At the r2SCAN level, Pb2Lu2O7 in Fd-3m shows a volume per atom of 13.4 Å^3/atom.
According to r2SCAN, Gd3AlO in #221 has a largest local moment of 7.02 Bohr magnetons, a spontaneous magnetization of 0.00 T, an unsigned degree of spin polarisation at EF of 0.00 % and an energy by which FM order is favored over the best competing order of -19 meV per magnetic atom.
When YCuO2 (phase not stated) is measured, the optical gap is 3.5 eV. At the r2SCAN level, delafossite YCuO2 in R-3m shows a calculated energy band gap of 2.94 eV.
According to HSE06, SrAlTaO5 in #15 has a calculated energy band gap of 5.52 eV.
According to r²SCAN with the gap of HSE06, with independent particles, double perovskite Sr2YTaO6 has a largest principal refractive index in the long-wavelength limit of 1.96 and a single-oscillator energy E0 of 9.8 eV.
At the r2SCAN level, NbAu in #129 (remark: the magnetic order is undecided) shows a total magnetic moment per atom of 0.00 μB/atom.
At the r2SCAN level, the (130) surface plane of BiMg2O2(PO4) in #63 shows an E_vac − E_VBM of 5.48 eV.
According to r2SCAN, Ti7Sn3H2 in #65 (remark: the magnetic order is undecided) has a largest local moment of 0.51 Bohr magnetons, a spontaneous magnetization of 0.00 T, an unsigned degree of spin polarisation at EF of 0.00 % and an energy by which FM order is favored over the best competing order of -3 meV per magnetic atom.
At the r2SCAN level, NaCu3Te2 in #166 shows a ρ of 6.29 g/cc, a formation energy with respect to competing phases of 59 meV atom⁻¹ and an atomization energy per atom of 3.17 eV per atom.
According to r2SCAN, Cd2SnSiP4 in #82 has a max. principal κL (300 K, BTE, r2SCAN) of 12.66 W/(m K).
According to r²SCANh, calcite LuBO3 in #167 has a total magnetic moment per atom of 0.00 μB/atom.
According to r2SCAN, Ta3Pt4 in #139 has a total magnetic moment per atom of 0.00 μB/atom.